thermal ALD of Al3Sc on Al/Sc-terminated Al3Sc(111) from Sc(Me-amd)Cp2, then Al(CH3)3, then H2, doses: 10 Pa for 2 s then 100 Pa for 10 s then 100 Pa for 10 s, with 5 s purges, Me-amd: N,N'-dimethylacetamidinate
functional: a mean-field microkinetic model on RPBE//rev-vdW-DF2 (worse than guessing on published processes)
remark: this model missed its lab check; the model has no sink for the precursor's carbon, so any that stays limits growth; saturation is unsure, as dense layers rebuild the surface; no growth of Al3Sc, with solid C favoured; that may be false, as this functional puts deposition too far uphill
net Al growth per cycle (200 °C): 0.00 atoms/nm²
net Sc growth per cycle (200 °C): 0.00 atoms/nm²

thermal ALD of CoAl on Al/Co-terminated CoAl(110) from CoCp2, then Al(CH3)3, then H2, doses: 10 Pa for 2 s then 100 Pa for 10 s then 100 Pa for 10 s, with 5 s purges
functional: a mean-field microkinetic model on optB88-vdW//rev-vdW-DF2 (worse than guessing on published processes)
remark: this model missed its lab check; the model has no sink for the precursor's carbon, so any that stays limits growth; no growth of CoAl, with solid C favoured; that may be false, as this functional puts deposition too far uphill; not yet steady
net Al growth per cycle (200 °C): 0.00 atoms/nm²
net Co growth per cycle (200 °C): 0.00 atoms/nm²